Ba4PoTe3 in No. 221, +2.4% (001) biaxial strain, out-of-plane dimension fixed by B3LYP -> theoretical energy band gap 2.7 eV
Zn4SSe3 in P3m1, at 3 GPa by TPSS -> theoretical energy band gap 1.7 eV